transition-state theory on HSE06-D3(BJ)//r2SCAN+rVV10 run on amorphous SiO₂ with 4.1×10¹⁴ OH/cm², reaction O-H* + HfCp(NMe2)3 → O-Hf(C5H5)(NMe2)2* + HNMe2 (HfCp(NMe2)3 = (cyclopentadienyl)tris(dimethylamido)hafnium) at a full inhibitor layer of 1,2,4-triazole (bound by triazole + OH* → C2H2N3* + H2O; 3.4 per nm²), less one molecule per cell,, 1.45 nm² cell, gas at 10 Pa (remark: not checked against measurements; one patch of a glass that a learned potential made; the slab has a lower form; with estimated vibrations) finished: −k_B d ln k_des/d(1/T) of the gaseous product at 250 °C = 0.67 eV, base-10 logarithm of the product desorption rate constant in s⁻¹ at 250 °C = 12.6